DFT results

Zr6Ga2Al [P-62m, hexagonal], (10-10) facet, 19.5-Å-thick slab
functional: HSEsol
calculated bandgap energy: 0.00 eV

L12 TaRh3 [Pm-3m, cubic], Cr replacing Rh, 1-in-24 replacement
functional: HSE06
remark: doubtful: it includes the strain energy of another functional's geometry
ΔE_sub: 1.02 eV

Sn3Ge2 [F222], Al substituting for Sn (site 2 of 3), 1 in 18
functional: r2SCAN
lattice parameter a: 6.174 Å
cell parameter along the b axis: 6.169 Å
lattice constant c: 31.18 Å
average distance from the dopant site to its 4 nearest neighbors: 2.593 Å
relative change in mean atomic volume: -1.335 %

YNi2Sb2, (100)-oriented slab, about 9 Å thick, orientation given in the ordered crystal's axes, with iron in place of the outermost nickel
functional: r2SCAN
work function Φ: 4.21 eV

V7Si [I4/mmm, tetragonal], (100) facet, 8.4-Å-thick slab
functional: PBEsol
work function Φ: 4.67 eV

Nb5S2 [I4/mmm, tetragonal], (110) facet, 11.8-Å-thick slab
functional: SCAN+rVV10
calculated bandgap energy: 0.00 eV

Ca2GdYLi4Pb4 [C2/m, monoclinic]
functional: HSE06
volume per atom: 25.3 Å3/atom

SnAgAuInBi [P3m1, trigonal]
functional: AM05
density of states N(E) averaged over approximately E_F ± 0.4 eV: 0.403 states/eV per atom